First-principles data

Calculations on AsLaO₃ (R3m, No. 160) with PBEsol yield a K_0 of 52 GPa. With SevenNet-l3i5 (machine-learned potential), we obtain for ordered Sr₀.₂₅Ca₀.₇₅Ag₂ (Cm, No. 8) a K_0 of 47 GPa. Calculations on ZnScS2 (R-3m) with PET-OMAD-S (machine-learned potential) yield a K_0 of 76 GPa. Calculations on monoclinic CNRb with PET-OMat-S (machine-learned potential) yield a K_0 of 16 GPa.